First-principles data

At the HSE level, the (1 0 0) face of Ruddlesden–Popper KLaTiO4 (9.5 Å thick film) shows a CBM depth below vacuum of 1.33 eV.
At the GGA-PBEsol level, the (1 1 0) face of ordered PbS0.25Se0.75 (P4/mmm, tetragonal) (6.0 Å thick film) shows a CBM depth below vacuum of 3.15 eV.
At the WC level, an isolated sheet of Hf2Zr2P4ICl3 (remark: doubtful) shows a CBM depth below vacuum of 4.48 eV.
At the GGA-PBE level, the (11-20) face of ZrSiC2 (R3m, rhombohedral) (8.2 Å thick film) shows a CBM depth below vacuum of 2.60 eV.
According to GGA-PBE, the (10-10) face of wurtzite zinc selenide (P63mc, hexagonal) (6.9 Å thick film) has a CBM depth below vacuum of 3.71 eV. Measurements on ZnSe (F-43m) find an electron affinity of 4.06 eV.
At the HSE06@PBE level, the (11-20) face of ordered Cd0.5Zn0.5S (P3m1, trigonal) (7.9 Å thick film) shows a CBM depth below vacuum of 3.72 eV.
At the LDA level, an isolated sheet of Be2PI (R3m, rhombohedral) (layer count 1) (remark: doubtful) shows a CBM depth below vacuum of 2.95 eV.
At the LDA level, an isolated sheet of Bi2Sb2SeSTe4 (Cm, monoclinic) (number of layers: 2) (remark: doubtful) shows a CBM depth below vacuum of 5.49 eV.
According to RPBE, the (11-20) face of ordered Hg0.8Zn0.2Se (R3m, rhombohedral) (4.3 Å thick film) has a CBM depth below vacuum of 3.41 eV.
At the GGA-PBE level, the (10-10) face of wurtzite cadmium sulfide (P63mc, hexagonal) (7.3 Å thick film) shows a CBM depth below vacuum of 4.34 eV. Experimentally, CdS (P63mc) has an electron affinity of 4.5 eV.
At the GGA-PBE level, the (11-20) face of CuPt-ordered GaP0.5As0.5 (5.9 Å thick film) shows a CBM depth below vacuum of 4.78 eV.
At the WC level, the (0 0 1) face of cesium tetrabromoaluminate (Pnma, orthorhombic) (5.1 Å thick film) shows a CBM depth below vacuum of 1.68 eV.